Calculated properties

GaTaF6 (P2/c) by DFT-HSE06 -> calculated direct gap E_g^dir 5.06 eV, calculated energy gap including spin-orbit interaction 4.94 eV
SrIr2As2 (P3221) by r²SCANh -> calculated direct gap E_g^dir 0.60 eV, calculated energy gap including spin-orbit interaction 0.47 eV, density ρ 10.09 g/cm3, ΔE vs. competing phases -36 meV/atom
Be2Mg2As2Te (#166) by HSE06+D3 -> calculated direct gap E_g^dir 2.64 eV, calculated energy gap including spin-orbit interaction 1.01 eV, density ρ 4.65 g/cm3, ΔE vs. competing phases 43 meV/atom
Li2CuAlSiS5 (C2221) by DFT-HSE06 -> calculated direct gap E_g^dir 2.91 eV, density ρ 2.55 g/cm3